Crystal; Space group; Case; Functional; Remark; Result
La2Pd2Sn(101) slab; No. 127; 12.2 Å thick film; GGA-PBEsol; -; near-Fermi-level density of states (DOS, window half-width ≈ 0.2 eV) 0.652 states/eV per atom
Y5Sc4Rh4(101) slab; No. 87; 7.8 Å thick film; r²SCAN; -; near-Fermi-level density of states (DOS, window half-width ≈ 0.2 eV) 0.871 states/eV per atom
Sc2TeSe; P-6m2; -; v2-sregTM; -; "near-Fermi-level density of states (DOS, window half-width ≈ 0.2 eV) 0.692 states/eV per atom; Fermi velocity averaged over the Fermi surface 2.934 10⁵ m/s"
Hf3Ir2CuAl3(10-10) slab; No. 189; 12.4 Å thick film; r²SCAN; doubtful; near-Fermi-level density of states (DOS, window half-width ≈ 0.2 eV) 0.527 states/eV per atom
SrY4In5(110) slab; No. 123; 8.0 Å thick film; WC; -; near-Fermi-level density of states (DOS, window half-width ≈ 0.2 eV) 0.946 states/eV per atom
Au3SnSb2(100) slab; No. 139; 6.0 Å thick film; HISS; -; near-Fermi-level density of states (DOS, window half-width ≈ 0.2 eV) 0.451 states/eV per atom
CaY5Ru4; P4/mmm; (101) surface, 10.0 Å film; HSE; -; near-Fermi-level density of states (DOS, window half-width ≈ 0.2 eV) 0.533 states/eV per atom
ZrCl; P-3m1; sheet, 2 layers; rVV10; -; near-Fermi-level density of states (DOS, window half-width ≈ 0.2 eV) 0.569 states/eV per atom
Nb (niobium metal); No. 227; (111) surface, 11.0 Å thick film; r²SCAN; -; near-Fermi-level density of states (DOS, window half-width ≈ 0.2 eV) 0.750 states/eV per atom
Nb8Ir(010) slab; No. 69; 9.7 Å thick film; r²SCAN+SOC; -; near-Fermi-level density of states (DOS, window half-width ≈ 0.2 eV) 0.925 states/eV per atom
Ti3Sn; -; (110) film, about 10 Å thick; GGA-PBEsol; -; near-Fermi-level density of states (DOS, window half-width ≈ 0.2 eV) 1.349 states/eV per atom
Au3InGaSb; -; (100)-oriented film, thickness ≈ 8 Å, indices referred to the ordered cell, Pb substituted for the outermost In; GGA-PBEsol; -; near-Fermi-level density of states (DOS, window half-width ≈ 0.2 eV) 0.366 states/eV per atom